First-principles data

Ti6InGe in No. 38 | r2SCAN meta-GGA | per-atom electron population of the occupied Ti(3d) states: 2.9 | band center ε_3d − EF of occupied Ti states: -1.23 eV | per-atom electron population of the occupied In(5s) states: 1.2 | band center ε_5s − EF of occupied In states: -6.50 eV | per-atom electron population of the occupied In(5p) states: 2.8 | band center ε_5p − EF of occupied In states: -2.48 eV
HfMoGe in Pnma | r2SCAN meta-GGA | shear modulus μ: 101 GPa | elastic modulus: 258 GPa | Poisson's ratio ν: 0.27 | crystallographic density Dx: 11.3 g/cm3 | bulk modulus: 188 GPa | A^U: 0.48